DFT results

free-standing (011) slab of monoclinic (P21/c) Hf₀.₅Zr₀.₅O₂ with 8 cation layers, Hf and Zr ordered in alternating planes, 3 × (O → 2 F) per face per 38 Å² surface cell
functional: r2SCAN+rVV10
remark: not checked against measurements
effective coordination number in cation layer 7 (counted from the face with the higher vacuum level): 6.8
effective coordination number in cation layer 8 (counted from the face with the higher vacuum level): 5.9

freestanding (101)-oriented ZrO₂ thin film 12 cation layers thick, cut from the ferroelectric orthorhombic Pca2_1 phase, spontaneous polarization along c, (1×2) supercell, 1 O²⁻/74 Å² shifted from the − face to the + face
functional: r2SCAN+rVV10
remark: not checked against measurements
effective coordination number in cation layer 7 (counted from the polarization's positive face): 6.8
effective coordination number in cation layer 8 (counted from the polarization's positive face): 6.7
effective coordination number in cation layer 9 (counted from the polarization's positive face): 6.8
effective coordination number in cation layer 10 (counted from the polarization's positive face): 6.7
effective coordination number in cation layer 11 (counted from the polarization's positive face): 6.2
effective coordination number in cation layer 12 (counted from the polarization's positive face): 5.0